Computed values

- reaction Ru(C2H5)Cp(CO)2* → Ru(C2H4)Cp(CO)2* + H* on Ru(10-15) precovered with 11.8 H per nm², slab cell with a surface area of 1.69 nm²: rev-vdW-DF2 (remark: the barrier may be too high, as the path starts above the reactants' lowest state) carbon-hydrogen distance in the activated complex (bond being broken) 1.88 angstrom, ν‡ (magnitude of the imaginary frequency, fixed slab) 46 1/cm, Bader charge on the adsorbate in the transition state (net) -0.78 e, E_ZPE(TS) − E_ZPE(IS) -0.15 eV
- reaction Rh(C2H4)2(acac)* → Rh(CH3C(O)CHC(CH2)O)(C2H4)2* + H* on Rh(211) precovered with 4.5 Si per nm², 1.78 nm² cell, acac: acetylacetonate: rev-vdW-DF2 carbon-hydrogen distance in the activated complex (bond being broken) 1.48 angstrom, ν‡ (magnitude of the imaginary frequency, fixed slab) 896 1/cm, Bader charge on the adsorbate in the transition state (net) -2.14 e, E_ZPE(TS) − E_ZPE(IS) -0.14 eV